DFT results

Crystal  Symmetry  Functional  Remark  Alloy formation enthalpy from the R-3m parent compounds TaS2 and NbS2 [meV/atom]
TaNb3S8  R-3m  HSE06+D3(BJ)  doubtful: it includes the strain energy of another functional's geometry  -1.887
TaNbS4  P2/m  HSE06+D3(BJ)  doubtful: it includes the strain energy of another functional's geometry  -2.721